DFT results

When HfRuFeGa in F-43m is calculated with PBEsol+DMFT, the largest persistent d-electron local moment in the paramagnet is 0.826 μB, the max. instantaneous d moment is 1.868 μB and the m*/m_band is 1.659. When Cd on the Al site in Fe₃Co₄Al in #123 (1/4 substitution) is calculated with r2SCAN (remark: doubtful), the spin polarization near the Fermi level is 7.29 %. We ran BLYP on Fe on the Ni site in Ir₂CoNiAl₄ in #123 (1/4 substitution) (remark: doubtful: it includes the strain energy of another functional's geometry) and found that its substitutional energy is 0.41 eV. When the (0 1 0) Sc₃As₂S surface in #71 (film 5.3 angstroms in thickness) is calculated with LDA, the N(E) within ~0.2 eV of E_F is 0.387 states/eV per atom. We ran PET-OMAD-S (machine-learned potential) on MgLa₄Cu in #123 (remark: doubtful: it relaxed to a cell whose proportions differ from the given one's by over 8%) and found that its C44 is 10.86 GPa and its isotropic Poisson ratio (VRH) is 0.358. When vanadium on the Nb site in A15 Nb₃Au (16.7% V-doped) is calculated with HSE06, the N(E) within ~0.4 eV of E_F is 0.708 states/eV per atom, the spin polarization near the Fermi level is 18.57 %, the M_tot per cell is 2.275 μB and the maximum local spin moment is 1.878 μB. We ran HSE06 on the (0 1 0) SrW₂O₆ surface in #12 (film 8.8 angstroms in thickness) and found that its calculated E_g is 2.91 eV. We ran AM05 on the (11-20) surface of SrHOCl in P63mc (10.3 Å film) (remark: doubtful: it includes the strain energy of another functional's geometry) and found that its surface energy per unit area is 0.49 J/m^2. When SrMn₂C₂ in #139 is calculated with PBEsol (remark: doubtful: it relaxed to a cell whose proportions differ from the given one's by over 8%; without LO-TO splitting), the highest-frequency Γ mode without LO–TO splitting is 617 1/cm. When a neutral Hf vacancy defect in HfAg₃ in #129 (supercell of 32 atoms, under hafnium-rich conditions) is calculated with PBEsol, the defect formation enthalpy ΔH_f is 3.11 eV. We ran PET-OMat-S (machine-learned potential) on the neutral Al self-interstitial in CsAlC₂O₆ in #148 (40-site supercell, all Δμ = 0 relative to the elemental phases) and found that its defect formation enthalpy ΔH_f is 2.18 eV. When W substituting for In in Nb3In in Pm-3n (1 in 8) is calculated with HSE06, the substitutional energy is -0.61 eV.